Q: What does r²SCAN ΔSCF on r²SCAN+rVV10 geometries give for a Cl atom (in ClOS; bonded to S, and to Zr of the surface) of reacted SOCl2 (split into ClOS (on O and Zr) and Cl (on Zr)) on bare monoclinic ZrO2(-111) (coverage 0.75 per nm²) (remark: not checked against measurements; other products may be lower)?
A: The core-level Cl 2p3/2 binding-energy shift (relative to Cl bonded to S in gaseous SOCl2) is -2.50 eV, the initial-state part of the Cl 2p3/2 shift (relative to Cl bonded to S in gaseous SOCl2) is -0.81 eV and the final-state (screening) part of the Cl 2p3/2 shift (relative to Cl bonded to S in gaseous SOCl2) is -1.69 eV.

Task: estimate the r²SCAN ΔSCF on r²SCAN+rVV10 geometries result for a Cl atom (in Cl2Ge; bonded to Ge, and to Ta of the surface; one of 2 alike) of reacted GeCl4 (split into Cl2Ge (on Ta) and 2 × Cl (on Ta)) on bare cubic TaN(100), distorted (coverage 0.65 per nm²) (remark: not checked against measurements; the thin slab distorts; the surface is metastable, as it has a lower form; the slab is probably too thin, so it may be 0.4 eV off; other products may be lower).
Answer: core-level Cl 2p3/2 binding-energy shift (relative to Cl bonded to Ge in gaseous GeCl4, after adding the adsorbate-free surface's work function) -4.34 eV, initial-state part of the Cl 2p3/2 shift (relative to Cl bonded to Ge in gaseous GeCl4, after adding the adsorbate-free surface's work function) -1.84 eV and final-state (screening) part of the Cl 2p3/2 shift (relative to Cl bonded to Ge in gaseous GeCl4, after adding the adsorbate-free surface's work function) -2.50 eV

Q: What does r²SCAN ΔSCF on r²SCAN+rVV10 geometries give for a Cl atom (bonded to Zr; one of 2 alike) of intact adsorbed ZrCl4 on adsorbate-free (100) surface of Si₀.₅Ge₀.₅ with p(2×2)-ordered tilted dimers (coverage 0.82 per nm²) (remark: not checked against measurements; one random arrangement of the alloy)?
A: The core-level Cl 2p3/2 binding-energy shift (relative to Cl bonded to Zr in gaseous ZrCl4) is -2.56 eV, the initial-state part of the Cl 2p3/2 shift (relative to Cl bonded to Zr in gaseous ZrCl4) is -0.57 eV and the final-state (screening) part of the Cl 2p3/2 shift (relative to Cl bonded to Zr in gaseous ZrCl4) is -1.99 eV.

Q: What does r²SCAN ΔSCF on r²SCAN+rVV10 geometries give for a Cl atom (in ClF; bonded to F, and to La of the surface) of reacted ClF3 (split into ClF (on La) and 2 × F (on La)) on adsorbate-free hexagonal La₂O₃(0001) (coverage 0.83 per nm²) (remark: not checked against measurements; other products may be lower; a little less sure, as it converged slowly)?
A: The core-level Cl 2p3/2 binding-energy shift (relative to Cl bonded to 3 F in gaseous ClF3) is -7.53 eV and the final-state (screening) part of the Cl 2p3/2 shift (relative to Cl bonded to 3 F in gaseous ClF3) is -3.10 eV.

Q: What does PBEsol ΔSCF on r²SCAN+rVV10 geometries give for a Cl atom (in Cl4Si2; bonded to Si; one of 4 alike) of reacted Si2Cl6 (split into Cl4Si2 (on O) and 2 × Cl (on Ga)) on bare β-Ga₂O₃ (010) surface (coverage 0.73 per nm²) (remark: not checked against measurements; the surface is metastable, as it has a lower form; other products may be lower)?
A: The core-level Cl 2p3/2 binding-energy shift (relative to Cl bonded to Si in gaseous Si2Cl6) is -1.41 eV.

Task: estimate the r²SCAN ΔSCF on r²SCAN+rVV10 geometries result for a Cl atom (bonded to Mo, and to Zn of the surface) of intact adsorbed MoO2Cl2 on clean wurtzite ZnO(10-10) (coverage 0.75 per nm²) (remark: not checked against measurements; partly dissociated, with a bond stretched by over 18%; at best metastable, as a reacted form is lower).
Answer: core-level Cl 2p3/2 binding-energy shift (relative to Cl bonded to Mo in gaseous MoO2Cl2) -2.53 eV, initial-state part of the Cl 2p3/2 shift (relative to Cl bonded to Mo in gaseous MoO2Cl2) -1.20 eV and final-state (screening) part of the Cl 2p3/2 shift (relative to Cl bonded to Mo in gaseous MoO2Cl2) -1.33 eV

Task: estimate the PBEsol ΔSCF on r²SCAN+rVV10 geometries result for a Cl atom (bonded to Ge, and to Ni of the surface; one of 2 alike) of intact adsorbed GeCl4 on bare NiSi(010), in the setting Pnma, whose b is the shortest axis (coverage 0.89 per nm²) (remark: not checked against measurements; the thin slab distorts; the surface is metastable, as it has a lower form; partly dissociated, with a bond stretched by over 18%; at best metastable, as a reacted form is lower).
Answer: core-level Cl 2p3/2 binding-energy shift (relative to Cl bonded to Ge in gaseous GeCl4, after adding the adsorbate-free surface's work function) -3.78 eV

Task: estimate the RPBE ΔSCF on r²SCAN+rVV10 geometries result for a Cl atom (bonded to Ti of the surface; one of 2 alike) of reacted MoCl5 (split into Cl3Mo (on Si and Ti) and 2 × Cl (on Ti)) on bare C54-phase TiSi₂(001) (coverage 0.64 per nm²) (remark: not checked against measurements; the thin slab distorts; the surface is metastable, as it has a lower form; may be in another magnetic state; other products may be lower).
Answer: core-level Cl 2p3/2 binding-energy shift (relative to Cl bonded to H in gaseous HCl, after adding the adsorbate-free surface's work function) -5.91 eV

Task: estimate the all-electron r²SCAN ΔSCF on r²SCAN+rVV10 geometries result for a Cl atom (bonded to F) of gaseous chlorine monofluoride (ClF) (isolated molecule).
Answer: core-level Cl 2p3/2 binding-energy shift (relative to Cl bonded to H in gaseous HCl) 1.92 eV

Q: What does r²SCAN ΔSCF on r²SCAN+rVV10 geometries give for a Cl atom (in ClH2Si; bonded to Si; accepting 2 H bonds from O) of reacted SiH2Cl2 (split into ClH2Si (on O) and Cl (with no bond to the surface)) on AlN(0001), with OH on three in four of the top Al atoms and H2O on the rest (coverage 1.00 per nm²) (remark: not checked against measurements; the slab has an unscreened polarization field; the surface is metastable, as it has a lower form; other products may be lower)?
A: The core-level Cl 2p3/2 binding-energy shift (relative to Cl bonded to Si in gaseous SiH2Cl2) is -2.10 eV, the initial-state part of the Cl 2p3/2 shift (relative to Cl bonded to Si in gaseous SiH2Cl2) is -0.89 eV and the final-state (screening) part of the Cl 2p3/2 shift (relative to Cl bonded to Si in gaseous SiH2Cl2) is -1.21 eV.

Q: What does HSE06 ΔSCF on r²SCAN+rVV10 geometries give for a Cl atom (bonded to B) of intact adsorbed BCl3 on bare β-Si₃N₄ (10-10) surface (coverage 0.76 per nm²) (remark: not checked against measurements; at best metastable, as a reacted form is lower; a bond of the surface opens)?
A: The core-level Cl 2p3/2 binding-energy shift (relative to Cl bonded to B in gaseous BCl3) is -0.54 eV.

Task: estimate the RPBE ΔSCF on r²SCAN+rVV10 geometries result for a Cl atom (in ClH2Si; bonded to Si, and to Pt of the surface) of the adsorbed product of the step SiH2Cl2 → SiH2Cl* + Cl* on bare Pt(111) (coverage 0.94 per nm²) (remark: not checked against measurements; the program warned about the relaxation's electronic state; the product may have lower forms).
Answer: core-level Cl 2p3/2 binding-energy shift (relative to Cl bonded to Si in gaseous SiH2Cl2, after adding the adsorbate-free surface's work function) -2.16 eV